[PET-OMat-S+D3(BJ) (machine-learned potential)] rhombohedral Hg4CdSeTe4 (R3m), [11-20]–[0001] shear strain: +2.4% (remark: without LO-TO splitting): highest zone-center phonon = 160 cm⁻¹